Calculated properties

With r2SCAN+rVV10, we obtain for Zn and Ti co-doped wurtzite GaN (8.33% and 8.33% of cation sites, respectively) (stress-free, Ga40Zn4Ti4N48 SQS supercell, one configuration) an average volume per cation of 22.88 Å^3, a c-to-a ratio of 1.619 and an average internal parameter u of 0.3782.